La2O3 (P-3m1), A-type structure, in tension along [0001], other stresses relaxed by DFT-r2SCAN → stored elastic energy at 1% elongation 0.5 meV/atom, stored elastic energy at 2.5% elongation 2.9 meV/atom, stored elastic energy at 5% elongation 11.8 meV/atom, stored elastic energy at 7.5% elongation 26.3 meV/atom, stored elastic energy at 10% elongation 46.2 meV/atom, stored elastic energy at 12.5% elongation 70.2 meV/atom
amorphous SiO2 surface bearing 4.1 OH groups per nm², reaction [C2F3O2]* + Ru(tmm)(CO)3 → [C2F3O2]Ru(tmm)(CO)2* + CO (Ru(tmm)(CO)3 = tricarbonyl(trimethylenemethane)ruthenium) at a full inhibitor layer of CF3COOH (bound by CF3COOH + OH* → C2O2F3* + H2O; 3.4 per nm²), less one molecule per cell,, 1.45 nm² cell, gas at 10 Pa by transition-state theory on ωB97M-V//r²SCAN+rVV10 (remark: not checked against measurements; an unconfirmed saddle; one patch of a glass that a learned potential made; the slab has a lower form; with estimated vibrations) → log10 of net reaction events per site per second at 150 °C, disregarding competing reactions -13.2, log10 of net reaction events per site per second at 250 °C, disregarding competing reactions -11.0, log10 of net reaction events per site per second at 350 °C, disregarding competing reactions -9.5
Si in place of Hf at the head-to-tail 90° domain wall on (011) in polar orthorhombic (Pca21) HfO2, a twin that exchanges b and c, by the operation (a,c,b), charge 0, defect at (0, 0, 0) of the non-polar parent's cell, one defect per 74 Å² of wall, wall moving with oxygen staying in its cation tetrahedron by r²SCAN+rVV10 (remark: not checked against measurements; the wall slides freely from some places; only estimated from the clean wall's barrier) → largest overall uphill energy for the domain wall to get past the defect, easier of the two directions 0.621 eV, maximum cumulative energy rise as the domain wall passes the defect, harder direction 0.622 eV
a shorted capacitor of tetragonal (P4mm) BaTiO3 (001) between Ir(001) electrodes, 16 cation planes thick, ending in TiO2 below and BaO above, fcc Ir strained to fit the film, abrupt single-domain model, polarized away from the top interface by r²SCAN+rVV10 (remark: not checked against measurements; carriers spilled into the film in r2SCAN+rVV10, so barriers and fields reflect a pinned band edge, not the interface) → out-of-plane electric field in the film (negative when opposite to the polarization) -0.5 MV/cm
a (001) superlattice of rutile TiO2 and SnO2, 3 and 3 cation planes in turn, stress-free, space group Amm2, the ideal rutile cell's axes a ≤ b by r²SCAN+rVV10 (remark: not checked against measurements; undoped rutile TiO2 comes out much too soft) → avg. Ti polar shift ∥ a 0.066 Å, b component of the average Ti polar displacement 0.066 Å, polar displacement parallel to c averaged over titanium sites 0.000 Å
reaction ScBr3(g) + Si2H6(g) → Sc(SiH3)Br2(g) + SiH3Br(g) by r²SCAN-D4//ωB97X-D3(BJ) (remark: not checked against measurements; the saddle lies below the separated products) → Δ‡H at 298 K (singlet PES, referenced to separated reactants) 88.0 kJ/mol
a-SiO2 with OH:Si = 1:6 (Si36O75H6 cell), reaction Si-O + HCl → Si-Cl + H-O of one molecule with one Si-O bond, at one 1.59 Å bond picked as typical, with the attacked Si bonded to 4 O, and the leaving O to 2 Si at an angle of 172° to the bond by transition-state theory on r²SCAN+rVV10 (remark: not checked against measurements; the glass is a bond-switching model; may be several orders of magnitude too high; the attacked bond doesn't fully break; no tunnelling or back reaction) → log10 rate coefficient (s⁻¹, molecule already at the bond, 25 °C) -13.0, log10 of the reaction rate per bond in s⁻¹ at 25 °C, in equilibrium with the gas at 1 bar -22.9
an antiparallel bilayer of CdBr2 on InSe in AbbA BaC stacking, sites lettered from the bottom, anions in capitals, strained to a common lattice by HSE06-D3(BJ) on r²SCAN+rVV10 geometries (remark: not checked against measurements) → out-of-plane potential difference (top minus bottom, in vacuum) 60.7 mV
bare TiN(100), ordered monolayer of the phosphonic acid C6H7O3P (R-PO(OH)2 → RPO3H* + ½ H2, R = phenyl), 3.74 molecules per nm², 1 per cell by r²SCAN+rVV10 on rev-vdW-DF2 geometries (remark: this kind of calculation missed its lab check; such changes were mostly too negative) → work function difference (coated minus uncoated) 0.30 eV
clean Si0.5Ge0.5(100)-p(2×2) with buckled dimers, Si atom (in C3H9Si; bonded to 3 C, and to Ge of the surface) of reacted SiMe3Cl (split into C3H9Si (on Ge) and Cl (on Si)), coverage 0.82 per nm² by r²SCAN on r²SCAN+rVV10 geometries (remark: one random arrangement of the alloy; other products may be lower) → Bader effective charge of silicon in the ground state 2.40 e, Bader atomic charge q(Si) in the core-hole final state, hole charge counted 1.27 e, adsorbate's uptake of Bader electrons in response to core ionisation (overstates the charge transfer) 0.79
Heusler ScCu2In (Fm-3m) by DFT-HSE06 (remark: not checked against measurements) → S_F, summed over both spins 20.5 Å⁻², Fermi velocity averaged over the Fermi surface 7.85 ×10⁵ m/s, DOS at E_F 0.301 states/(eV atom)
aqueous oxidation of the Si-H bond of Si(BH3⁻)(SiH3)(OH)-H (a cluster model of silicon with boron) by peracetic acid, 3 further explicit waters, etchant at 1 mol/L, one-step oxidation by ωB97M-V/SMD//B3LYP-D4 (remark: this method missed its lab check; the change with temperature is unreliable; B3LYP-D4 and ωB97M-V disagree, so the saddle may be misplaced) → effective activation Gibbs energy at 80 °C (maximum rise above the lowest preceding minimum, reactants included) 114.5 kJ/mol, log10 of the per-bond transition state theory rate in s⁻¹ at 80 °C in 1 M etchant -4.1
platinum cluster (n = 6) on a bare MgO(100) substrate, lowest form found, unreacted with the surface by rev-vdW-DF2 (remark: the same calculation in r2SCAN+rVV10 missed its lab check; the program warned about an electronic state) → binding energy per atom relative to free atoms (positive = bound) 4.11 eV
reaction WO(OH)(g) + e⁻ → WO⁻(g) + OH(g) by r²SCAN-D4//ωB97X-D3(BJ) (remark: not checked against measurements) → thermodynamic energy threshold E_thr at 0 K 4.08 eV
Σ31 (651)[-111] symmetric tilt grain boundary in CsCl-type RhAl by PBEsol + Landauer transport (remark: the same calculation in r2SCAN missed its lab check on pure metals' clean boundaries) → RA 2.73 fΩ m², average electron reflection coefficient 53.8 %, area-normalised Landauer conductance, G/A 0.1970 ×10¹⁵ S/m²
amorphous mixed oxide of indium, gallium and zinc in the atomic proportions 1:1:2, Zn atom (bonded to 4 O at 1.93 to 2.11 Å) (the higher in coupling of 2 such), defect-free, quenched sample 2 by r²SCAN with semicore states (remark: such values missed their lab check; a learned potential made the glass; the sign means little, as η is near 1) → ⁶⁷Zn quadrupole coupling constant (C_Q) 20.1 MHz
a-GaZnO (Ga:Zn = 2:1), O atom (bonded to 2 Ga and 1 Zn; 2.65 Å from the defect) at interstitial H (charge -1; as H on metal; nearest metals Ga at 1.6 Å, Ga at 2.1 Å, Ga at 2.9 Å, Zn at 3.1 Å and Zn at 3.2 Å) by HSE06 on r²SCAN geometries (remark: such values missed their lab check; a learned potential made the glass; usually not the lowest form at this charge; includes a lasting rearrangement of the glass) → nuclear quadrupole coupling constant C_Q of ¹⁷O 5.77 MHz
amorphous WO3 with 4.1 OH per nm² (a model of tungsten's native oxide), MoF6 adsorbed, 1.46 nm² cell, gas at 10 Pa by transition-state theory on optB88-vdW//r²SCAN+rVV10 (remark: not checked against measurements; one patch of a glass that a learned potential made) → log10 of the equilibrium fractional coverage of the molecular (non-dissociated) precursor state at 250 °C, ignoring its reactions -6.6
low-density amorphous InGaZnO4 (5.53 g/cm³), O atom (neighbours Zn at 2.01 Å (which has 5 O), Zn at 2.05 Å (4 O), In at 2.16 Å (5 O), In at 2.16 Å (4 O); 3.52 Å from the defect) at an O vacancy (charge +1; the missing O was bonded to 3 In and 1 Zn; nearest metals In at 1.9 Å, Zn at 2.2 Å, In at 2.5 Å, In at 2.8 Å and In at 2.9 Å) by LAK on r²SCAN geometries (remark: not checked against measurements; a learned potential made the glass; this form is never the stable one in HSE06) → Fermi contact coupling A_iso of ¹⁷O -85.0 MHz, smallest-magnitude ¹⁷O A-tensor principal component -73.0 MHz, ¹⁷O HFC tensor principal value of intermediate magnitude -73.0 MHz, ¹⁷O hyperfine coupling A_zz (largest-magnitude principal value) -109 MHz
hydrolytic cleavage of the Si-O bond in aqueous Si(CH3)2F-OSiH3 (a cluster representing a low-k OSG dielectric), 3 further explicit waters, in pure water, associative path by DLPNO-CCSD(T)/CBS//B3LYP-D4 plus ωB97M-V/SMD solvation (remark: this method missed its lab check) → free energy of the pre-reaction complex with respect to the isolated reactants at 25 °C 28.8 kJ/mol, first transition-state Gibbs energy referenced to infinitely separated reactants (silicon–oxygen bond formation and 2 hydrogen transfers, 25 °C) 121.1 kJ/mol, ΔG_IM relative to the sum of the isolated reactants (adduct intermediate, T = 25 °C) 105.1 kJ/mol, relative free energy of the product complex (PC) at 25 °C, with the sum of the isolated reactants set to zero 34.2 kJ/mol
gaseous ZrCl2(OEt)⁺, singlet, cation of: dichloro(ethoxo)zirconium by ωB97X-D3(BJ) → r(Zr-Cl) (center to ligand) 2.279 Å, d(Zr–O) 1.820 Å, angle Cl-Zr-Cl 112 °, Cl–Zr–O angle 109 °
an O vacancy near the interface of amorphous Al2O3 on bixbyite In2O3(001), 4.7 Å into the bixbyite In2O3 from interface 1, total charge +1, reaction: H in the O vacancy → the vacancy + H on a nearby anion by HSE06 + transition-state theory with a kT/h prefactor (remark: one path at one site in one model; not checked against measurements) → common logarithm of the forward rate coefficient in s⁻¹, with zero-point correction, at 125 °C -6.9, common logarithm of the forward rate coefficient in s⁻¹, with zero-point correction, at 400 °C 1.4, log10 k_r (s⁻¹, ZPE-corrected, T = 125 °C) 3.8, log10 k_r (s⁻¹, ZPE-corrected, T = 400 °C) 7.8
isolated neutral La–Hf atom pair, lowest electronic state found, the interaction energy over the bare nuclei's repulsion by scalar-relativistic r²SCAN (remark: not checked against measurements) → screening function at an interatomic distance of 0.9 Å 0.00720, screening function at an interatomic distance of 1 Å 0.00505
bare, unpassivated (110) NiAl, N atom (bonded to 2 C and Al) of intact adsorbed Al(NMe2)3, coverage 1.08 per nm² by r²SCAN ΔSCF on r²SCAN+rVV10 geometries (remark: not checked against measurements; the hole is probably overscreened in this small cell) → core-level N 1s binding-energy shift (relative to N bonded to 2 C and Al in gaseous Al(NMe2)3, after adding the adsorbate-free surface's work function) -1.05 eV, final-state (screening) part of the N 1s shift (relative to N bonded to 2 C and Al in gaseous Al(NMe2)3, after adding the adsorbate-free surface's work function) -1.59 eV
the gas-phase dissociative ionization e⁻ + Ca(O2CH)2 → Ca(O2CH) + O2CH⁺ (rearranged) + 2 e⁻ by PBE0-D3(BJ)//ωB97X-D3(BJ) (remark: not checked against measurements) → thermodynamic energy threshold E_thr at 0 K 13.22 eV
Ag at the Σ3(111)[1-10] coherent twin boundary in fcc Cu, substituting for Cu, 6.02 solute atoms per nm² by DFT-r2SCAN (remark: the solute's site lies off the boundary plane) → smallest distance between an silver atom and any copper atom 2.53 Å, q_Bader(Ag solute) -0.18 e, GB expansion along the plane normal, referenced to the clean GB 0.20 Å
gas-phase reaction Al(Me-amd)(C2H5)2 → Al(Me-amd)(C2H5)(CH2) + CH3, Me-amd: N,N'-dimethylacetamidinate by a collision-limit estimate on PBE0-D3(BJ) with Lindemann falloff (remark: not checked against measurements) → log10 of the upper-bound rate coefficient in s⁻¹ (300 °C, 100 Pa N2 buffer gas) -11.8
organosilicate glass (SiCOH) with CH2 as a quarter of its bridges (modelled as Si32C16O48H32), reaction Si-C + HCl → Si-Cl + H-C of one molecule with one Si-C bond, at one 1.85 Å bond picked as typical, with the attacked Si bonded to 2 O and 2 C, and the leaving C to 2 H and 2 Si at angles of 110°, 110° and 111° to the bond by r²SCAN+rVV10 (remark: this method missed its lab check on reaction energies; the glass is a bond-switching model) → Gibbs free energy of reaction at 25 °C with each gas at 1 bar 0.49 eV, Gibbs free energy of reaction at 400 °C with each gas at 1 bar 1.05 eV, Gibbs free energy of reaction at 900 °C with each gas at 1 bar 1.77 eV
(3-aminopropyl)triethoxysilane adsorbed on Si(100)-(2×1), with one OH and one H on each dimer, and every OH on the same side of the row, coverage 0.42 per nm², intact by r²SCAN+rVV10 (remark: not checked against measurements) → binding energy to the surface (negative if bound) -1.40 eV
amorphous TiO2 with 4.1 OH per nm², reaction O-H* + Ru(tmm)(CO)3 → O-Ru(CO)3(tmm·H)* (Ru(tmm)(CO)3 = tricarbonyl(trimethylenemethane)ruthenium) at a full inhibitor layer of aniline (bound by aniline + OH* → C6H6N* + H2O; 2.7 per nm²), 1.46 nm² cell, gas at 10 Pa by transition-state theory on optB88-vdW//r²SCAN+rVV10 (remark: not checked against measurements; an unconfirmed saddle; one patch of a glass that a learned potential made; with estimated vibrations) → Arrhenius activation energy E_a with the adsorbed state as initial state, T = 250 °C 1.40 eV, log10[k(250 °C)/s⁻¹] for the adsorbed precursor state reacting -1.0, log10 of the reactive sticking probability at 250 °C -9.2
a-GaZnO (Ga:Zn = 1:1), Zn atom (bonded to 4 O; 3.16 Å from the defect) at interstitial H (charge -1; as a hydroxyl; nearest metals Ga at 2.4 Å, Zn at 2.4 Å, Zn at 2.7 Å, Zn at 3.1 Å and Zn at 3.2 Å) by LAK on r²SCAN geometries (remark: such values missed their lab check; a learned potential made the glass; metals trap two of the electrons, and in HSE06 such forms are almost never as stable as charge +1; includes a lasting rearrangement of the glass) → ⁶⁷Zn quadrupole coupling constant (C_Q) 12.8 MHz
the reaction RhCl(PF3)2* → RhCl(PF3)* + PF3* on Rh(111) precovered with 5.1 H per nm², 1.57 nm² cell by RPBE//rev-vdW-DF2 → transition-state energy referenced to the vapor-phase reactant -1.08 eV, ΔΔE_TS (covered − clean, each vs. gas phase) 0.32 eV